Calculated properties

WSSe (P3̄m1)
functional: PBE+D3(BJ)
volume: 19 Å³/atom